Computed values

With LDA, we obtain for Li2RbP (space group Pmmn, orthorhombic) a TD-DFT optical penetration depth δ$_{p}$ at λ = 30.4 nm of 84.5 nm, a TD-DFT optical penetration depth δ$_{p}$ at λ = 58.4 nm of 20.0 nm, a reflectance at a wavelength of 30.4 nm from time-dependent density functional theory of 0.20 %, a reflectance at a wavelength of 58.4 nm from time-dependent density functional theory of 1.8 % and an attenuation length at λ = 30.4 nm normalized to its value at λ = 58.4 nm of 4.2.
Calculations on Li3S (space group P63/m) with LDA yield a TD-DFT optical penetration depth δ$_{p}$ at λ = 30.4 nm of 727.1 nm, a TD-DFT optical penetration depth δ$_{p}$ at λ = 58.4 nm of 44.4 nm, a reflectance at a wavelength of 30.4 nm from time-dependent density functional theory of 0.04 %, a reflectance at a wavelength of 58.4 nm from time-dependent density functional theory of 2.3 % and an attenuation length at λ = 30.4 nm normalized to its value at λ = 58.4 nm of 16.4.
Calculations on LiMg$_{2}$AlS$_{4}$ (space group Cmmm, #65) with LDA yield a TD-DFT optical penetration depth δ$_{p}$ at λ = 30.4 nm of 518.9 nm, a TD-DFT optical penetration depth δ$_{p}$ at λ = 58.4 nm of 21.0 nm, a reflectance at a wavelength of 30.4 nm from time-dependent density functional theory of 0.18 %, a reflectance at a wavelength of 58.4 nm from time-dependent density functional theory of 9.3 % and an attenuation length at λ = 30.4 nm normalized to its value at λ = 58.4 nm of 24.7.
Calculations on MoB$_{2}$C (space group R$\bar{3}$m, #166) with LDA yield a TD-DFT optical penetration depth δ$_{p}$ at λ = 30.4 nm of 11.0 nm, a TD-DFT optical penetration depth δ$_{p}$ at λ = 58.4 nm of 6.4 nm, a reflectance at a wavelength of 30.4 nm from time-dependent density functional theory of 1.44 % and a reflectance at a wavelength of 58.4 nm from time-dependent density functional theory of 26.7 %.
With r2SCAN, we obtain for Li$_{2}$Mo$_{3}$Ir$_{15}$ (space group Cmmm, #65) a TD-DFT optical penetration depth δ$_{p}$ at λ = 30.4 nm of 10.9 nm, a TD-DFT optical penetration depth δ$_{p}$ at λ = 58.4 nm of 3.9 nm, a reflectance at a wavelength of 30.4 nm from time-dependent density functional theory of 2.25 % and a reflectance at a wavelength of 58.4 nm from time-dependent density functional theory of 31.3 %.
With LDA, we obtain for Mo6C2H (space group P-31m) a TD-DFT optical penetration depth δ$_{p}$ at λ = 30.4 nm of 6.0 nm, a TD-DFT optical penetration depth δ$_{p}$ at λ = 58.4 nm of 6.1 nm, a reflectance at a wavelength of 30.4 nm from time-dependent density functional theory of 3.84 % and a reflectance at a wavelength of 58.4 nm from time-dependent density functional theory of 33.6 %.
Calculations on wurtzite MgS with LDA yield a TD-DFT optical penetration depth δ$_{p}$ at λ = 30.4 nm of 540.2 nm, a TD-DFT optical penetration depth δ$_{p}$ at λ = 58.4 nm of 30.9 nm, a reflectance at a wavelength of 30.4 nm from time-dependent density functional theory of 0.07 %, a reflectance at a wavelength of 58.4 nm from time-dependent density functional theory of 3.1 % and an attenuation length at λ = 30.4 nm normalized to its value at λ = 58.4 nm of 17.5.
With LDA, we obtain for NbWCN (space group Pmm2, #25) a TD-DFT optical penetration depth δ$_{p}$ at λ = 30.4 nm of 6.7 nm, a TD-DFT optical penetration depth δ$_{p}$ at λ = 58.4 nm of 5.2 nm, a reflectance at a wavelength of 30.4 nm from time-dependent density functional theory of 4.33 % and a reflectance at a wavelength of 58.4 nm from time-dependent density functional theory of 30.9 %.
Calculations on TcRu$_{2}$RhB$_{6}$ (space group P3m1, #156) with LDA yield a TD-DFT optical penetration depth δ$_{p}$ at λ = 30.4 nm of 19.7 nm, a TD-DFT optical penetration depth δ$_{p}$ at λ = 58.4 nm of 5.3 nm, a reflectance at a wavelength of 30.4 nm from time-dependent density functional theory of 1.17 % and a reflectance at a wavelength of 58.4 nm from time-dependent density functional theory of 34.5 %.
With LDA, we obtain for PtB (space group P4/nmm, #129) a TD-DFT optical penetration depth δ$_{p}$ at λ = 30.4 nm of 12.1 nm, a TD-DFT optical penetration depth δ$_{p}$ at λ = 58.4 nm of 6.1 nm, a reflectance at a wavelength of 30.4 nm from time-dependent density functional theory of 2.06 % and a reflectance at a wavelength of 58.4 nm from time-dependent density functional theory of 19.6 %.
Calculations on WC-type MoC with LDA yield a TD-DFT optical penetration depth δ$_{p}$ at λ = 30.4 nm of 8.6 nm, a TD-DFT optical penetration depth δ$_{p}$ at λ = 58.4 nm of 5.1 nm, a reflectance at a wavelength of 30.4 nm from time-dependent density functional theory of 2.01 % and a reflectance at a wavelength of 58.4 nm from time-dependent density functional theory of 33.3 %.
Calculations on MoTc$_{3}$Al$_{2}$B$_{4}$ (space group Pmm2, #25) with LDA yield a TD-DFT optical penetration depth δ$_{p}$ at λ = 30.4 nm of 16.2 nm, a TD-DFT optical penetration depth δ$_{p}$ at λ = 58.4 nm of 7.4 nm, a reflectance at a wavelength of 30.4 nm from time-dependent density functional theory of 0.72 % and a reflectance at a wavelength of 58.4 nm from time-dependent density functional theory of 33.3 %.
With LDA, we obtain for MgMoN$_{2}$ (space group P6$_{3}$/mmc, #194) a TD-DFT optical penetration depth δ$_{p}$ at λ = 30.4 nm of 11.0 nm, a TD-DFT optical penetration depth δ$_{p}$ at λ = 58.4 nm of 7.5 nm, a reflectance at a wavelength of 30.4 nm from time-dependent density functional theory of 1.24 % and a reflectance at a wavelength of 58.4 nm from time-dependent density functional theory of 16.8 %.
Calculations on CsLi2P (space group Pmmn) with LDA yield a TD-DFT optical penetration depth δ$_{p}$ at λ = 30.4 nm of 182.8 nm, a TD-DFT optical penetration depth δ$_{p}$ at λ = 58.4 nm of 17.9 nm, a reflectance at a wavelength of 30.4 nm from time-dependent density functional theory of 0.16 %, a reflectance at a wavelength of 58.4 nm from time-dependent density functional theory of 3.7 % and an attenuation length at λ = 30.4 nm normalized to its value at λ = 58.4 nm of 10.2.
With r2SCAN, we obtain for MnOs (space group Pm$\bar{3}$m, #221) a TD-DFT optical penetration depth δ$_{p}$ at λ = 30.4 nm of 20.2 nm, a TD-DFT optical penetration depth δ$_{p}$ at λ = 58.4 nm of 5.5 nm, a reflectance at a wavelength of 30.4 nm from time-dependent density functional theory of 1.01 % and a reflectance at a wavelength of 58.4 nm from time-dependent density functional theory of 21.6 %.
Calculations on RbKS (space group Pnma, #62) with LDA yield a TD-DFT optical penetration depth δ$_{p}$ at λ = 30.4 nm of 58.8 nm, a TD-DFT optical penetration depth δ$_{p}$ at λ = 58.4 nm of 11.5 nm, a reflectance at a wavelength of 30.4 nm from time-dependent density functional theory of 0.57 %, a reflectance at a wavelength of 58.4 nm from time-dependent density functional theory of 4.2 % and an attenuation length at λ = 30.4 nm normalized to its value at λ = 58.4 nm of 5.1.
With LDA, we obtain for Li$_{2}$SiS$_{3}$ (space group Cmc2$_{1}$, #36) a TD-DFT optical penetration depth δ$_{p}$ at λ = 30.4 nm of 422.2 nm, a TD-DFT optical penetration depth δ$_{p}$ at λ = 58.4 nm of 24.5 nm, a reflectance at a wavelength of 30.4 nm from time-dependent density functional theory of 0.15 %, a reflectance at a wavelength of 58.4 nm from time-dependent density functional theory of 6.2 % and an attenuation length at λ = 30.4 nm normalized to its value at λ = 58.4 nm of 17.2.
Calculations on B19 MoRh with LDA yield a TD-DFT optical penetration depth δ$_{p}$ at λ = 30.4 nm of 6.1 nm, a TD-DFT optical penetration depth δ$_{p}$ at λ = 58.4 nm of 4.6 nm, a reflectance at a wavelength of 30.4 nm from time-dependent density functional theory of 4.43 % and a reflectance at a wavelength of 58.4 nm from time-dependent density functional theory of 31.4 %.
With LDA, we obtain for Zr$_{2}$Zn (space group I4/mmm, #139) a TD-DFT optical penetration depth δ$_{p}$ at λ = 30.4 nm of 8.8 nm, a TD-DFT optical penetration depth δ$_{p}$ at λ = 58.4 nm of 40.3 nm, a reflectance at a wavelength of 30.4 nm from time-dependent density functional theory of 2.89 % and a reflectance at a wavelength of 58.4 nm from time-dependent density functional theory of 1.4 %.
With LDA, we obtain for NpIr$_{2}$Si$_{2}$ (space group P4/nmm, #129) a TD-DFT optical penetration depth δ$_{p}$ at λ = 30.4 nm of 16.6 nm, a TD-DFT optical penetration depth δ$_{p}$ at λ = 58.4 nm of 9.5 nm, a reflectance at a wavelength of 30.4 nm from time-dependent density functional theory of 1.47 % and a reflectance at a wavelength of 58.4 nm from time-dependent density functional theory of 13.0 %.
Calculations on α-LiAlO$_{2}$ with LDA yield a TD-DFT optical penetration depth δ$_{p}$ at λ = 30.4 nm of 24.3 nm, a TD-DFT optical penetration depth δ$_{p}$ at λ = 58.4 nm of 4.8 nm, a reflectance at a wavelength of 30.4 nm from time-dependent density functional theory of 0.86 % and a reflectance at a wavelength of 58.4 nm from time-dependent density functional theory of 36.7 %.
Calculations on EuZnCl4 (space group I41/a) with LDA yield a TD-DFT optical penetration depth δ$_{p}$ at λ = 30.4 nm of 48.9 nm, a TD-DFT optical penetration depth δ$_{p}$ at λ = 58.4 nm of 12.4 nm, a reflectance at a wavelength of 30.4 nm from time-dependent density functional theory of 0.48 %, a reflectance at a wavelength of 58.4 nm from time-dependent density functional theory of 5.5 % and an attenuation length at λ = 30.4 nm normalized to its value at λ = 58.4 nm of 3.9.
With LDA, we obtain for Cs2MoBr6 (space group I4/mmm) a TD-DFT optical penetration depth δ$_{p}$ at λ = 30.4 nm of 51.4 nm, a TD-DFT optical penetration depth δ$_{p}$ at λ = 58.4 nm of 12.9 nm, a reflectance at a wavelength of 30.4 nm from time-dependent density functional theory of 0.34 %, a reflectance at a wavelength of 58.4 nm from time-dependent density functional theory of 8.6 % and an attenuation length at λ = 30.4 nm normalized to its value at λ = 58.4 nm of 4.0.
Calculations on LuCrB$_{4}$ (space group Cmmm, #65) with LDA yield a TD-DFT optical penetration depth δ$_{p}$ at λ = 30.4 nm of 12.7 nm, a TD-DFT optical penetration depth δ$_{p}$ at λ = 58.4 nm of 9.3 nm, a reflectance at a wavelength of 30.4 nm from time-dependent density functional theory of 2.06 % and a reflectance at a wavelength of 58.4 nm from time-dependent density functional theory of 23.9 %.